First-principles data

| formula | system | functional | remark | E_seg of In from mid-film, negative = favorable [eV per In] |
|---|---|---|---|---|
| a free-standing (001) film of 6 cation layers cut from monoclinic (P21/c) Hf0.5Zr0.5O2 | Hf and Zr in alternate planes, 2×1 cell, bare, doped with 2 In for Hf and 1 O vacancy per 53 Å² cell, dopants in the outermost cation layer at the face with the lower vacuum level before doping | PBEsol on r²SCAN+rVV10 geometries | the same calculation in r2SCAN+rVV10 missed its lab check | -0.871 |